First-principles data

r2SCAN gives Pb₄PdPt (P4/mmm) an average volume per atom of 25.6 Å³/atom.

LDA gives AlCu₃S₄ (I4̄2m) an average volume per atom of 17.0 Å³/atom.